Calculated properties

Crystal  Case  Method  Hirshfeld fragment charge (first reactant) [e]  Fragment spin population of reactant 1
reactant complex (RC) for the ligand-exchange reaction Mo(C2H5)Cl3 + Zn(C2H5)2 → Mo(C2H5)2Cl2 + Zn(C2H5)Cl in the gas phase  S = 1  ωB97X-V  -0.06  1.93